We ran r2SCAN meta-GGA on TaFe2Pt8 [C2/m, monoclinic] and found that its mean Bader charge (Ta) is 1.87 e, its mean Bader charge (Fe) is 0.95 e and its mean Bader charge (Pt) is -0.47 e. We ran r2SCAN meta-GGA on RbHTeOF4 [C2/c, monoclinic] and found that its mean Bader charge (Rb) is 0.93 e, its mean Bader charge (H) is 0.65 e, its mean Bader charge (Te) is 2.68 e, its mean Bader charge (O) is -1.22 e and its mean Bader charge (F) is -0.76 e.